Computed values

mBEEF gives Fe4Pt5 (I4/mmm) a magnetic moment per atom of 1.6 Bohr magnetons per atom.
PBEsol+SOC predicts that rhombohedral intermetallic SrIrCuZn (R3m) (-0.5% uniaxial deformation along [1-100]) has a D(E) averaged from about 0.2 eV below to about 0.2 eV above E<sub>F</sub> of 0.446 states/eV per atom and a mean Fermi speed of 4.462 10⁵ m/s.